Q: What does GGA-PBEsol give for tetragonal FeCu3Co4Mn4Ni4 [#107] (remark: doubtful: it includes the strain energy of another functional's geometry)?
A: The alloy formation enthalpy from the P4mm parent compounds FeCoMnNi and CuCoMnNi is 3.005 meV/atom.

Q: What does r²SCAN give for a FeB-type hafnium monosilicide(001) slab (10.4 Å thick) (remark: doubtful: it includes the strain energy of another functional's geometry)?
A: The E_surf is 2.5 J m⁻².

Q: What does GGA-PBE give for CoAgSiGe [Pmc21]?
A: The mean atomic volume is 15 A^3/atom.

Task: estimate the PW91 result for a neutral Al-on-Ga antisite (site 4 of 5) in trigonal Ga5AlN4P2 [#156] (36 atoms per supercell).
Answer: D(E) averaged from about 0.4 eV below to about 0.4 eV above E_F 0.065 states/eV per atom

Task: estimate the GGA-PBEsol result for monoclinic TiGeSi [#15].
Answer: shortest interatomic contact 2.555 Å

Q: What does r2SCAN+D3(BJ)-ATM give for a rhombohedral KO3Br(11-20) slab [#160] (11.8 Å thick)?
A: The CBM depth below vacuum is 2.3 eV.

Q: What does GGA-PBE give for a neutral N vacancy (site 2 of 8) in GeSi5N8 [Pm] (28-atom cell)?
A: The calculated maximum bandgap in the neighbourhood of the Fermi energy is 1.118 eV and the calculated HOMO-LUMO gap is 0.000 eV.

Q: What does r²SCAN give for a zinc blende iron mononitride(110) slab (7.5 Å thick) (remark: doubtful: it includes the strain energy of another functional's geometry)?
A: The E_surf is 1.8 J m⁻².